We ran HSE06 on r2SCAN geometries on an O atom (bonded to 1 Ga and 2 Zn; 3.85 Å from the defect) at an O vacancy (charge +2; the missing O was bonded to 2 In and 1 Ga; nearest metals Ga at 1.7 Å, In at 2.5 Å, In at 2.7 Å, Zn at 3.1 Å and In at 3.4 Å) in low-density amorphous InGaZnO$_{4}$ (4.75 g/cm³) (remark: such values missed their lab check; a learned potential made the glass) and found that its ¹⁷O quadrupole coupling constant (C_Q) is 4.50 MHz.